{"formula": "freestanding ZrO2 membrane with (011) faces and 4 cation layers, derived from the monoclinic P21/c polymorph", "case": "clean surface", "xc": "r²SCAN+rVV10", "remark": "not checked against measurements", "mean cation–O bond length for 2-coordinate O at the surface [Å]": 1.97, "average Bader charge of 2-fold coordinated surface O [e]": -1.21, "mean cation–O bond length for 3-coordinate O at the surface [Å]": 2.13, "average Bader charge of 3-fold coordinated surface O [e]": -1.33}